crystal	case	functional	remark	result
dried amorphous SiO2, with strained, exposed Si and 1.4 free OH per nm²	reaction O-H* + Si2Cl6 → O-Si(SiCl3)Cl2* + HCl (first ligand exchange; SiCl3 = trichlorosilyl), cell area 1.45 nm²	rev-vdW-DF2//r²SCAN+rVV10	r2SCAN+rVV10 missed its lab check on barriers; may bind too strongly, as part of the slab is held; one patch of a glass that a learned potential made	activation barrier (from the adsorbed state) 0.89 eV
β-Si3N4(0001) surface with 6.0 NH2/nm² and 6.0 NH/nm²	reaction N-SiH(NMe2)2* + N → N-SiH(NMe2)(NMeCH2)* + NH (hydrogen abstraction by a radical; following N-H* + SiH(NMe2)3 → N-SiH(NMe2)2* + HNMe2; the grafted Si is bonded to one NH of the surface), cell area 1.50 nm²	HSE06-D3(BJ)//r²SCAN+rVV10	not checked against measurements	activation barrier (from the adsorbed state) 0.49 eV; transition-state energy (relative to the separated reactants) 0.41 eV; overall barrier (largest rise from any state to a later one, desorption included) 0.49 eV